α-cristobalite SiO2(101) with 4.9 Q³ silanols/nm², C atom (in C4H10InO3; bonded to 2 H, C and In) of the adsorbed product of the step O-InEt2* + O3 → O-InEt(OOOEt)* (earlier: InEt3 binds at O-H and loses Et as C2H6), coverage 0.61 per nm² by r2SCAN+rVV10 (remark: the product may have lower forms) -> d_C-H 1.09 Å, carbon–carbon bond length 1.53 Å, d_C-In 2.14 Å, height above the topmost non-hydrogen atom of the adsorbate-free surface 2.4 Å